First-principles data

Calculations on Cd<sub>3</sub>Zn<sub>3</sub>S<sub>5</sub>Se [P3m1] with GGA-PBEsol yield a unit-cell edge length a of 3.977 Å, a lattice parameter c of 19.68 Å, a calculated density of 4.758 g/cm^3, a mean NN distance of 2.381 Å, a shortest bond length from Zn to its first coordination sphere of 2.305 Å and a distance from Zn to its farthest first-shell neighbor of 2.441 Å. Calculations on SnGe<sub>2</sub>Se<sub>3</sub> [P3m1] with LDA yield a formation energy of -0.3 eV/atom.